Simulation summary

When B2 YRh is calculated with PET-MAD-S 1.6 (machine-learned potential) (remark: without LO-TO splitting), the top optical phonon is 151 cm⁻¹. When orthorhombic lithium tantalate (LiTaO₃) in No. 63 (-3% biaxial strain in the (100) plane) is calculated with DFT-r2SCAN, the calculated smallest direct gap is 4.339 eV. As measured, unstrained LiTaO3 (R3c) has a smallest direct gap of 4.9 eV (298 K). When CsCl-type MgLi is calculated with MACE-MPA-0 (machine-learned potential), the volume is 20.3 Å³ per atom. When monoclinic Pb₃Si₃N₈ in No. 6 is calculated with DFT-PBE, the volume is 14.3 Å³ per atom. We ran DFT-PBE on parascandolaite (potassium magnesium fluoride) and found that its density is 3.019 g/cm³, its mean distance to the nearest neighbour is 2.191 Å, its lattice constant a is 4.046 Å and its mean distance from the K site to its 12 nearest neighbours is 2.861 Å. When KMgF3 (Pm-3m) is measured, the density is 3.151 g/cm³ (perovskite, single crystal, 298 K, bulk density) and a = 3.986 Å (cubic perovskite). We ran PET-OMat-S (machine-learned potential) on hexagonal MnNiP in No. 189 (+1.6% biaxial strain in the (11-20) plane, other dimensions held) and found that its energy relative to the unstrained cell is 5.411 meV/atom and its mean in-plane stress, positive in tension is 4.455 GPa. We ran DFT-PBEsol on hexagonal TiWGe in No. 189 (+1% biaxial strain in the (11-20) plane) and found that its density of states within about 0.2 eV of the Fermi level is 0.889 states/eV per atom, its energy relative to the unstrained cell is 2.005 meV/atom and its mean in-plane stress, positive in tension is 2.275 GPa. When a 2D sheet of WSSe (+4% uniaxial strain along a shortest lattice vector) is calculated with vdW-DF-C09, the electron affinity is 3.97 eV. We ran DFT-PBEsol on Tl3Br2I in P-6m2 (+1% uniaxial strain along [0001], other dimensions held) and found that its static permittivity is 19.1. We ran DFT-PBEsol on a 2D sheet of TaPbSe₂S₂ (remark: doubtful) and found that its work function is 5.56 eV. When tetragonal ordered Mg₀.₅Cd₀.₅Te in No. 115 (+1.2% uniaxial strain along [001]) is calculated with PBE+D3(BJ), the lowest optical phonon at the zone centre (negative if imaginary) is 43.19 cm⁻¹. When TiTaNi2Al4 in Pmm2 (+1.5% shear strain between [001] and [010]) is calculated with DFT-PBEsol, the mean distance to the nearest neighbour is 2.545 Å, the shortest distance from Al to its first shell of neighbours is 2.437 Å and the longest distance from Al to its first shell of neighbours is 3.215 Å.